First-principles data

KPr(SO4)2 (P-1), (001)-oriented surface, outermost layer O, subsurface SO and O, from the bulk band edges | DFT-HSE06 (remark: 4f levels left out) | electron affinity χ: 2.00 eV
LiDyP4O12 (lithium dysprosium tetraphosphate) (C2/c), (001)-oriented surface, outermost layer O, subsurface 2 O, from the bulk band edges | DFT-r2SCAN (remark: 4f levels left out) | electron affinity χ: 1.32 eV
NiSi3P4 (I-42m), (110)-oriented surface, outermost layer NiSiP2, subsurface Si2P2, from the bulk band edges | DFT-r2SCAN | electron affinity χ: 4.84 eV
Cs4TlSbCl12 (I41/amd), (101)-oriented surface, outermost layer Cl (out of TlCl4), subsurface half a layer of Cl, SbCl2 (out of SbCl3) and Cl, from the bulk band edges | r²SCAN+rVV10 | electron affinity χ: 5.84 eV
LiNbO3-type nickel titanium oxide, (11-20)-oriented surface, outermost layer O, subsurface O and O, from the bulk band edges | DFT-HSE06 | electron affinity χ: 3.30 eV
NaFeZr2F11 (C2/m), (11-1)-oriented surface, outermost layer F, subsurface F and Zr, from the bulk band edges | r²SCAN+U | electron affinity χ: 3.02 eV
AlMoO4 (Cmmm), (010) surface, ending in O over AlMoO2, from the bulk band edges | DFT-HSE06 | electron affinity χ: 4.97 eV
SrRuO3 (monostrontium ruthenate) (Cm), (100)-oriented surface, outermost layer Ru, subsurface Sr, from the bulk band edges | DFT-HSE06 | electron affinity χ: 3.84 eV
K4Ti3S14 (C2/c), (11-1)-oriented surface, outermost layer K, subsurface S, from the bulk band edges | DFT-HSE06 | electron affinity χ: 2.10 eV
SrZn2As2 (P-3m1), (10-11)-oriented surface, outermost layer Zn, subsurface As, from the bulk band edges | DFT-HSE06 | electron affinity χ: 2.74 eV
Ba2InIrO6 (C2/m), (20-1)-oriented surface, outermost layer In, subsurface Ba, from the bulk band edges | DFT-HSE06 | electron affinity χ: 3.40 eV
MnF5 (P21), (011)-oriented surface, outermost layer F, subsurface F and F, from the bulk band edges | DFT-HSE06 (remark: The electron affinity lies outside the usual range, so it may be wrong) | electron affinity χ: 9.21 eV
Zn2Si2AsP3 (C2), (11-1)-oriented surface, outermost layer SiP, subsurface ZnP, from the bulk band edges | DFT-r2SCAN | electron affinity χ: 4.04 eV
MgZnO2 (R-3m), (10-14)-oriented surface, outermost layer MgZnO2, subsurface MgZnO2, from the bulk band edges | DFT-r2SCAN | electron affinity χ: 1.98 eV
Cs3SbO3 (P213), (100)-oriented surface, outermost layer O, subsurface Cs, SbO and O, from the bulk band edges | r²SCAN+rVV10 | electron affinity χ: 0.88 eV
NiV2O6 (C2/c), (110) surface, ending in O (out of VO2) over VO (out of VO2) and O, from the bulk band edges | DFT-HSE06 | electron affinity χ: 5.60 eV
CsKMo3O10 (P-1), (010)-oriented surface, outermost layer K, subsurface O, from the bulk band edges | DFT-r2SCAN | electron affinity χ: 2.19 eV
CaFe2O4-type monocalcium gallate, (101)-oriented surface, outermost layer O (out of GaO), subsurface O, Ga (out of GaO) and Ca, from the bulk band edges | DFT-HSE06 | electron affinity χ: 3.29 eV
Ag2MnTeO6 (R3), (0001)-oriented surface, outermost layer Ag, subsurface 3 O and Te, from the bulk band edges | r²SCAN+U | electron affinity χ: 3.80 eV
MgCdSn2As4 (I-4), (001)-oriented surface, outermost layer half a layer of As, subsurface CdSn, from the bulk band edges | r²SCAN+rVV10 | electron affinity χ: 4.68 eV
Na2Cu2Si4O11 (P-1), (01-1)-oriented surface, outermost layer Cu, subsurface NaO, from the bulk band edges | DFT-HSE06 | electron affinity χ: 2.64 eV
BiIrS (P213), (100) surface, ending in BiS over Ir, from the bulk band edges | DFT-r2SCAN | electron affinity χ: 4.05 eV
PdP2 (palladium diphosphide) (C2/c), (110)-oriented surface, outermost layer P, subsurface P and Pd, from the bulk band edges | DFT-r2SCAN | electron affinity χ: 4.78 eV
MgZnTeSe (R3m), (10-14)-oriented surface, outermost layer Mg, subsurface TeSe, from the bulk band edges | r²SCAN+rVV10 | electron affinity χ: 3.33 eV
TiGe2O6 (C2/c), (100) surface, ending in 2 O over Ge, from the bulk band edges | DFT-r2SCAN | electron affinity χ: 4.53 eV
Zn3GaAlSe6 (R3), (11-20)-oriented surface, outermost layer Zn, subsurface Zn2Se3, from the bulk band edges | DFT-r2SCAN | electron affinity χ: 4.00 eV
α-cobalt sulphate, (110)-oriented surface, outermost layer O, subsurface S and 2 O, from the bulk band edges | r²SCAN+U | electron affinity χ: 6.13 eV
orthorhombic barium difluoride (Pnma), (001)-oriented surface, outermost layer F, subsurface Ba, from the bulk band edges | DFT-r2SCAN | electron affinity χ: -0.78 eV
Tl2Cu(SeO4)2·6H2O (P21/c), (010)-oriented surface, outermost layer O, subsurface H, from the bulk band edges | DFT-r2SCAN | electron affinity χ: 4.57 eV
cristobalite-type boron orthophosphate, (112)-oriented surface, outermost layer half a layer of O, subsurface BP, from the bulk band edges | DFT-r2SCAN | electron affinity χ: 3.08 eV
AgNi(CO3)2 (C2/c), (22-1)-oriented surface, outermost layer O, subsurface O and 2 O, from the bulk band edges | r²SCAN+U | electron affinity χ: 6.13 eV
FeB2 (iron diboride) (Pnma), (010)-oriented surface, outermost layer B, subsurface Fe, from the bulk band edges | DFT-r2SCAN | electron affinity χ: 5.09 eV